First-principles data

formula; system; method; remark; oxygen K-edge photoabsorption onset (defined by σ reaching 0.25 Mb) [eV]; O K-edge XAS intensity-weighted average energy (IWAE, 528–548 eV) [eV]; O K-edge XAS peak position (1st of 3 peaks) [eV]; hν at the 2nd of 3 O K-edge absorption maxima [eV]; O K-edge absorption peak energy (3rd of 3 peaks) [eV]
amorphous ternary oxide containing gallium and zinc in a mole ratio of 2 to 1; "O atom (neighbours Ga at 1.86 Å (which has 4 O), Ga at 1.88 Å (4 O), Zn at 1.95 Å (4 O); 2.94 Å from the defect) at an O vacancy (charge +2; the missing O was bonded to 2 Ga and 1 Zn; nearest metals Ga at 2.3 Å, Ga at 2.5 Å, Ga at 2.6 Å, Zn at 3.1 Å and Ga at 3.4 Å), broadened by 1 eV, energy scale aligned to the experimental peak of ZnO"; LAK with a full core hole on r2SCAN geometries; "such values missed their lab check; a learned potential made the glass"; 532.32; 538.75; 534.0; 537.3; 539.5
non-crystalline InGaZnO4 formed by cooling at 3 kelvin per picosecond; O atom (neighbours Ga at 1.83 Å (which has 4 O), Zn at 1.88 Å (4 O), Zn at 2.02 Å (4 O)), pristine, quenched model 7, 1 eV broadening, energies calibrated against the measured ZnO peak; r2SCAN with half a core hole; "such values missed their lab check; a learned potential made the glass"; 532.09; 538.98; 534.4; 536.1; 542.0